crystal	symmetry	lab value	method	remark	ΔEf [eV/atom]
CaMgS2	R-3m	-	DFT (PBEsol)	-	-1.83
Ti₂MnFePt₄	Cmmm	-	r2SCAN meta-GGA	-	-0.82
Al₃BN₂P₂	P3m1	-	rMS-RPBEl	-	-0.62
PbCdBr₂I₂	C2/m	-	MACE-MPA-0+D3(BJ) (machine-learned potential)	-	-1.04
HfTi2NbN4	P3m1	-	r2SCAN meta-GGA	-	-1.68
SrMgAgBi	F4̄3m	-	DFT-LDA	-	-0.36
Hg₃CdSSe₃	R3m	-	MS1	doubtful: it includes the strain energy of another functional's geometry	-0.11
NbFeNiSi₂	I4̄m2	-	r2SCAN meta-GGA	-	-0.40
Ba₂RhVO₆	Fm3̄m	-	WC	doubtful: it includes the strain energy of another functional's geometry	-2.30
Hf₂TaIn	P4/mmm	-	DFT (PBEsol)	-	-0.12
Zr₃VN₄	Pmm2	-	AM05	doubtful: it includes the strain energy of another functional's geometry	-1.74
Hf₅Cu	P4/mmm	-	optB88-vdW	doubtful: it includes the strain energy of another functional's geometry	-0.04
ScPdCuZn	F4̄3m	-	WC	-	-0.52
LiScNiSi	F4̄3m	-	RPA@r2SCAN	doubtful: it includes the strain energy of another functional's geometry	-0.62
LaYSiSe	R3m	-	PET-MAD-S 1.6 (machine-learned potential)	-	-1.50
NaTlS	P3m1	-	HSE06 hybrid DFT	-	-0.70
Ta₂AsP	Cm	-	r2SCAN meta-GGA	-	-0.83
CuRh₃Al₄	Pmmm	-	optB88-vdW	-	-0.86
Cu₂ZnSiS₂Se₂	Fmm2	-	r2SCAN+D4	doubtful: it includes the strain energy of another functional's geometry	-0.59
CrMoNi₈	P4/m	-	HSE06 hybrid DFT	-	0.28
Hf₄PdHg	P4/mmm	-	TM	-	-0.34
MgBe₃Se₄	P6₃mc	-	PET-OMat-S+D3(BJ) (machine-learned potential)	-	-0.83
Ga₃ScO₆	R3̄	-	DFT-LDA	-	-2.54
MoNi₅	Cmmm	-	AM05	doubtful: it includes the strain energy of another functional's geometry	-0.06
Sc₃Zr	P4/mmm	-	r2SCAN meta-GGA	-	0.04
chalcopyrite LiAlTe₂	-	-	MS2	doubtful: it includes the strain energy of another functional's geometry	-0.78
Nb3Rh	Fm-3m	-	HSE06 hybrid DFT	-	-0.29
ZnCd₂Al₃Bi₃Te₃	Cm	-	r2SCAN meta-GGA	-	-0.28
GaAl₃As₂PSb	Cm	-	DFT-LDA	-	-0.35
RbTlPdF₃Br	Pm	-	GAM	-	-1.72
Ga₂Te₃	I4₁md	Ga2Te3 (F-43m): formation enthalpy -199 kJ/mol, or -0.4125 eV/atom (298 K, calorimetry)	PET-OMAD-S (machine-learned potential)	-	-0.24
NiCuGa₂	I4̄m2	-	SCAN	doubtful: it includes the strain energy of another functional's geometry	-0.19